{"compound": "monoclinic Pb8O5(AsO4)2", "space_group": "C2/m", "method": "DFT-r2SCAN", "electron DOS effective mass [m0]": 0.35, "N_c at room temperature [per cm³]": 5.2e+18, "gap to the next-higher conduction band [eV]": 0.48, "m_h* [m0]": 4.3, "effective hole mass for density of states calculations [m0]": 6.7, "valence band effective density of states N_v at room temperature [per cm³]": 4.4e+20}
{"compound": "rhombohedral Tl2Nb6VCl18", "space_group": "R-3", "method": "r2SCAN+U", "electron DOS effective mass [m0]": 16, "N_c at room temperature [per cm³]": 1.6e+21, "CB1–CB2 separation within the CBM spin channel [eV]": 0.00, "spin splitting between the conduction band edges [eV]": 0.00, "m_h* [m0]": 1.1, "effective hole mass for density of states calculations [m0]": 1.0}